Simulation summary

r2SCAN run on La2Ni4InAl (P-3m1) finished: magnitude of CQ(In) = 391 MHz, highest ν_NQR(In) = 65.2 MHz, electric field gradient Vzz at Al = 3.90 ×10²¹ V/m², Al-site field-gradient asymmetry parameter = 0.00, magnitude of CQ(Al) = 13.8 MHz, highest ν_NQR(Al) = 4.15 MHz
r2SCAN run on LaNbIr₂Al (I4̄m2) finished: magnitude of CQ(Nb) = 35.5 MHz, highest ν_NQR(Nb) = 5.92 MHz, electric field gradient Vzz at Al = 0.43 ×10²¹ V/m², Al-site field-gradient asymmetry parameter = 0.00, magnitude of CQ(Al) = 1.52 MHz, highest ν_NQR(Al) = 0.456 MHz
r2SCAN run on CeZnSbN (P4/nmm) finished: magnitude of CQ(Sb) = 52.7 MHz, highest ν_NQR(Sb) = 15.8 MHz, electric field gradient Vzz at N = 0.63 ×10²¹ V/m², N-site field-gradient asymmetry parameter = 0.00, magnitude of CQ(N) = 0.312 MHz, highest ν_NQR(N) = 0.234 MHz
r²SCAN+rVV10 run on C₁₄H₁₁ClN₂O₄S (P2₁) finished: magnitude of CQ(Cl) = 70.8 MHz, highest ν_NQR(Cl) = 35.5 MHz
r2SCAN run on ScGa₃ (P6₃/mmc) finished: magnitude of CQ(Ga) = 2.59 MHz, highest ν_NQR(Ga) = 1.34 MHz
r²SCAN+U run on Cs₂NiPuO₆ (P3̄m1) finished: magnitude of CQ(Ni) = 2.92 MHz, highest ν_NQR(Ni) = 1.46 MHz, electric field gradient Vzz at O = 8.09 ×10²¹ V/m², O-site field-gradient asymmetry parameter = 0.62, magnitude of CQ(O) = 5.01 MHz, highest ν_NQR(O) = 1.41 MHz
r2SCAN run on BaLa₂NbN₄ (Cmcm) finished: magnitude of CQ(La) = 11.8 MHz, highest ν_NQR(La) = 2.31 MHz, electric field gradient Vzz at Nb = 9.42 ×10²¹ V/m², Nb-site field-gradient asymmetry parameter = 0.54, magnitude of CQ(Nb) = 72.9 MHz, highest ν_NQR(Nb) = 11.8 MHz
r²SCAN+U+rVV10 run on K₂SrMnBr₆ (P2₁/c) finished: magnitude of CQ(Sr) = 5.56 MHz, highest ν_NQR(Sr) = 0.918 MHz, electric field gradient Vzz at Mn = 0.62 ×10²¹ V/m², Mn-site field-gradient asymmetry parameter = 0.29, magnitude of CQ(Mn) = 4.95 MHz, highest ν_NQR(Mn) = 1.46 MHz
r²SCAN+U run on BiCoF₆ (P1̄) finished: magnitude of CQ(Co) = 244 MHz, highest ν_NQR(Co) = 52.3 MHz
r2SCAN run on TaRu₂P (Cmcm) finished: magnitude of CQ(Ru) = 42.3 MHz, highest ν_NQR(Ru) = 12.5 MHz, electric field gradient Vzz at P = -0.97 ×10²¹ V/m², P-site field-gradient asymmetry parameter = 0.94
r²SCAN+rVV10 run on Cs2BaI4 (C2/m) finished: magnitude of CQ(Ba) = 28.1 MHz, highest ν_NQR(Ba) = 14.1 MHz
r2SCAN run on Ba₂PdPt₄Sb₃ (P4̄m2) finished: magnitude of CQ(Pd) = 38.9 MHz, highest ν_NQR(Pd) = 11.7 MHz